crystal	system	theory	remark	E(most strongly bound state found) − E(separated reactants) [eV]	reaction energy from the strongest-bound state located to the separated products [eV]
(112̄0) surface of α-AlF₃	ligand transfer F* + SiCl4 → Cl* + SiFCl3, which hands Cl to a top Al atom (originally bonded to 5 F), in-plane supercell area: 1.39 nm2	RPBE//r²SCAN+rVV10	not checked against measurements	-0.08	-0.01